| formula | symmetry | case | method | remark | result |
|---|---|---|---|---|---|
| Sc6InN7 | I4/mmm | - | DFT (r2SCAN) | - | lattice constant a 3.195 Å; lattice constant c 31.74 Å |
| NiAl3 | Pnma | Pt at the Ni position, 1 in every 8 substituted | DFT (PBEsol) | - | substitution energy -0.88 eV |
| Ta5Si3 | Fmmm | Pt substituting for Ta (site 1 of 3), 1 in 20 | DFT (PBEsol) | - | density of states within about 0.4 eV of the Fermi level 0.412 states/eV per atom |
| Ag2Cd4Tl2S7Cl | Cm | near pair | r2SCANh | - | calculated gap between filled and empty levels 0.908 eV |
| SrCaAg | C2/m | (1 1 0) face, 12.1-Å-thick slab | HISS | - | calculated band gap 0.00 eV |
| Ir4Rh4Ni | I4/mmm | (1 0 0) face, 8.0-Å-thick slab | DFT (PBEsol) | - | work function 4.83 eV |
| LiScHf2O6 | R3 | Co at the Li position, 1 in every 4 substituted | DFT (r2SCAN) | - | substitution energy 3.54 eV |
| VSn2 | P6_222 | (0001) face, 9.7-Å-thick slab | hybrid DFT (HSE06) | - | calculated band gap 0.00 eV |
| MoVTe4 | Cm | sheet, thickness of 2 layers | HSE06+D3(BJ) | - | density of states within about 0.2 eV of the Fermi level 0.339 states/eV per atom |
| Li2CaI4 | C2/m | (1 1 0) face, 13.0-Å-thick slab | DFT (r2SCAN) | - | surface energy 0.19 J/m² |
| EuSnF7 | P2_1 | - | hybrid DFT (HSE06) | - | net moment 0.67 μB per atom |
| Y5Pd2Ag | Fmmm | neutral Pd vacancy, 32 atoms/cell | DFT (r2SCAN) | - | density of states within about 0.4 eV of the Fermi level 1.060 states/eV per atom |
| La4Pd3Ag | Pmm2 | - | DFT (PBEsol) | - | density of states within about 0.4 eV of the Fermi level 0.859 states/eV per atom |
| BiTe2Cl4 | P-1 | - | HSE06+D3 | - | calculated band gap 1.81 eV |
| B19 WIr | - | (1 1 0) face, 10.5-Å-thick slab | DFT (PBEsol) | - | density of states within about 0.2 eV of the Fermi level 0.822 states/eV per atom |
| RbIO2F2 | Pca2_1 | neutral O vacancy (2-fold site), 24-atom supercell, elemental reference states | r2SCAN+D3(BJ)-ATM | - | defect formation energy 1.61 eV |
| Rb2HfF6 | P-3m1 | (11-20) surface, 9.1 Å film | N12-SX | - | calculated smallest direct gap 7.951 eV |
| In6AsSb5 | P-1 | Si at the Sb position (site 3 of 3), 1 in every 10 substituted | vdW-DF2 | doubtful: it includes the strain energy of another functional's geometry | substitution energy 1.08 eV |
| WTi2SnS8 | C2/m | neutral antisite Sn on the Ti sublattice, 36-atom supercell, elemental reference states | hybrid DFT (HSE06) | doubtful: it includes the strain energy of another functional's geometry | defect formation energy 3.19 eV |
| Ti5Ga3 | I4/mcm | (1 0 1) face, 6.6-Å-thick slab | DFT (r2SCAN) | - | net moment 0.52 μB per atom |
| MgTiF6 | R-3 | Sb at the Ti position, 1 in every 4 substituted | DFT (r2SCAN) | - | lattice constant a 5.242 Å; lattice constant c 13.50 Å; mean distance from the doped site to its 6 nearest neighbours 2.025 Å |
| RhSn2 | - | (101) film, about 11 Å thick, with Pb for the outermost Sn | HSEsol | - | work function 4.22 eV |
| Hf6PtBi | Pm-3 | Zn substituting for Pt, 1 in 4 | DFT (r2SCAN) | - | lattice constant a 5.510 Å; mean distance from the doped site to its 12 nearest neighbours 3.106 Å; change in volume per atom 0.455 % |
| Co5Ni3Ag2 | P3m1 | Cd at the Ag position (next to 6 Ag, 3 Co and 3 Ni), 25% Cd doping | DFT (PBEsol) | - | density of states within about 0.4 eV of the Fermi level 1.014 states/eV per atom; spin polarisation near the Fermi level -62.62 %; net spin moment of the cell 20.64 μB; largest spin moment on one atom 1.760 μB |